Calculated properties

matlockite-type strontium fluoride iodide / r2SCAN+rVV10 / ρ: 4.90 g/cc / decomposition energy ΔE_d (compound minus competing phases): -61 meV atom⁻¹ / cohesive energy (E_coh): 4.60 eV per atom
Ti3Ta2Fe10Sn5 [#139] / r²SCAN / calculated bandgap energy: 0.0 eV
ZnCrF4 [#14] / r2SCAN+U (remark: the magnetic order is undecided) / magnetic moment: 0.7 μ_B/atom
TeSO [#2] / r2SCAN+rVV10 / ΔE_f: -0.5 eV per atom